Task: estimate the r²SCAN result for Ca5MoN5 (Pbcm).
Answer: elastic constant (C11) 166 GPa, elastic constant (C12) 43.5 GPa, elastic constant (C13) 56.3 GPa, elastic constant (C22) 201 GPa, elastic constant (C23) 45.0 GPa and elastic constant (C33) 166 GPa

Q: What does r²SCAN give for tetragonal yttrium manganese iron silicide (Y2MnFeSi2) (P-4m2)?
A: The elastic constant (C11) is 147 GPa, the elastic constant (C12) is 52.0 GPa, the elastic constant (C13) is 62.6 GPa, the elastic constant (C33) is 135 GPa, the elastic constant (C44) is 66.4 GPa and the elastic constant (C66) is 87.8 GPa.

Task: estimate the r2SCAN+U result for Na3CrCl6 (P-31c).
Answer: elastic constant (C11) 34.8 GPa, elastic constant (C12) 18.3 GPa, elastic constant (C13) 14.8 GPa, elastic constant (C33) 36.3 GPa, elastic constant (C44) 11.0 GPa and elastic constant (C15) 1.4 GPa

Q: What does r²SCAN give for monoclinic intermetallic La2Mg2In (C2/m)?
A: The elastic constant (C44) is 34.8 GPa, the elastic constant (C55) is 20.0 GPa, the elastic constant (C66) is 21.5 GPa, the elastic constant (C15) is 13.9 GPa, the elastic constant (C25) is 5.5 GPa and the elastic constant (C35) is 6.1 GPa.

Task: estimate the r2SCAN+rVV10 result for monoclinic cobalt platinum telluride (CoPtTe4) (P2/m).
Answer: elastic constant (C11) 54.8 GPa, elastic constant (C12) 28.2 GPa, elastic constant (C13) 29.5 GPa, elastic constant (C22) 145 GPa, elastic constant (C23) 56.9 GPa and elastic constant (C33) 151 GPa

Q: What does r2SCAN+rVV10 give for monoclinic Y6Te2S (C2/m)?
A: The elastic constant (C46) is -10.4 GPa.

Task: estimate the r²SCAN result for orthorhombic intermetallic FeNi5Al2 (Pbam).
Answer: elastic constant (C44) 133 GPa, elastic constant (C55) 137 GPa and elastic constant (C66) 48.1 GPa

Q: What does r²SCAN give for orthorhombic intermetallic CaYAl6 (Pmm2)?
A: The elastic constant (C44) is 48.2 GPa, the elastic constant (C55) is 46.3 GPa and the elastic constant (C66) is 45.0 GPa.